BaSrLa2Cu2S6 [Amm2] / HSE06 (remark: doubtful: it includes the strain energy of another functional's geometry) / ΔE_mix vs. Cmcm BaLaCuS3 and Cmcm SrLaCuS3: 3.662 meV per atom